DFT results

HSE06@PBE gives orthorhombic AgRb2S4Ta [#70] a calculated direct gap Eg,dir of 3.715 eV. DFT-LDA predicts that a 2D sheet of Sb2SnTe4 (both in-plane lattice constants changed by +1.5%) has a calculated direct gap Eg,dir of 0.737 eV.